Computed values

Ru-Ir-Cu-Al compound RuIrCu₂Al₈ (space group P422), cobalt substituting for copper (next to 8 Al and 2 Ru), 1 in 8 by r²SCAN+rVV10 -> energy of substitution -0.37 eV
BaW₂O₆ (barium tungsten oxide) (space group C2/m), niobium substituting for tungsten, 1 in 8 by DFT (PBEsol) -> density of states N(E) averaged over approximately EF ± 0.4 eV 0.213 states/eV per atom
Yb-Cd-Sn compound YbCdSn (space group P6̄2m), (101̄0) surface, 19.4 Å film by HSE03 (remark: doubtful: it includes the strain energy of another functional's geometry) -> specific surface energy 0.89 J/m^2
CaCu2P2 (space group I4/mmm), neutral Ca vacancy, 25-atom cell, from the pure elements by hybrid DFT (HSE06) (remark: doubtful: it includes the strain energy of another functional's geometry) -> formation energy E_f 2.19 eV
Ca-Zn-Ga compound Ca₆ZnGa (space group I4/mmm), (100) surface, 5.2 Å film by DFT (PBEsol) -> workfunction 2.96 eV
GaB₂As₂Sb (space group Cm), neutral fluorine interstitial, 30-atom cell, from the pure elements by PET-MAD-S 1.6 (machine-learned potential) -> formation energy E_f -1.94 eV
MgHgO2 (space group R-3m), Ca substituting for Mg, 1 in 13 by DFT (r2SCAN) -> unit-cell edge length a 3.227 angstrom, cell parameter along the c axis 18.09 angstrom, average of the 6 shortest interatomic distances from the doping site 2.309 angstrom, relative change in volume per atom 2.008 %
Ti-Mo-Mn compound Ti₂MoMn₃ (space group P4/mmm), (110) surface, 8.3 Å film by DFT (r2SCAN) (remark: doubtful) -> specific surface energy 2.26 J/m^2
Mo-Al compound MoAl₅ (space group P6₃22), gold substituting for molybdenum, 1 in 8 by DFT (r2SCAN) -> energy of substitution 1.82 eV
LaPdSb₂ (lanthanum palladium antimonide), thin film exposing the (100) face, about 9 Å thick by hybrid DFT (HSE06) -> workfunction 3.79 eV
NiAs-type TiSe (space group P6₃/mmc), ruthenium substituting for titanium, 1 in 18 by AM05 (remark: doubtful: it includes the strain energy of another functional's geometry) -> energy of substitution 3.17 eV
kesterite-type Cu₂ZnSnS₄ by vdW-DF-cx (remark: doubtful) -> theoretical largest spacing between adjacent energy levels near the Fermi level 0.280 eV
Sr₂Ru₃O₈ (strontium ruthenium oxide) (space group C2/m), neutral ruthenium monovacancy (site 1 of 2), 26-atom cell by DFT (r2SCAN) -> density of states N(E) averaged over approximately EF ± 0.4 eV 0.343 states/eV per atom, spin polarisation near the Fermi level 31.32 %, total magnetic moment per cell 8.001 μ_B, highest spin magnetic moment among all atomic sites 1.744 μ_B
Ti₅Hf₂C₂N₅ (space group C2/m), neutral hafnium-on-titanium antisite defect (site 1 of 3), 42-atom cell, from the pure elements by DFT (r2SCAN) (remark: doubtful) -> formation energy E_f 0.04 eV
Zr₅Si₃N (space group P6₃/mcm), molybdenum substituting for zirconium (8-fold site), 1 in 20 by hybrid DFT (HSE06) -> density of states N(E) averaged over approximately EF ± 0.4 eV 0.292 states/eV per atom
SrAg₂GaS₄ (strontium silver gallium sulfide), thin film exposing the (100) face, about 10 Å thick (on the ordered crystal's own axes), with O for the outermost S by hybrid DFT (HSE06) -> workfunction 5.49 eV